r2SCAN+rVV10 gives a surface O atom (bonded to 3 Hf, and to Ta of the adsorbate; 1.2 Å below the adsorbate-free surface's top heavy atom) beside the adsorbed product of the step O-H* + Ta(NMe2)5 → O-Ta(NMe2)4* + HNMe2 on hydroxylated monoclinic HfO2(-111), with 2.3 terminal OH, 2.3 bridging OH and 2.3 H2O per nm² (coverage 0.76 per nm²) (remark: the product may have lower forms) a minimum bond distance r_min(O–Hf) of 2.21 Å, a largest bonded O–Hf distance of 2.49 Å and an O(surface)-Ta(adsorbate) bond distance of 2.17 Å.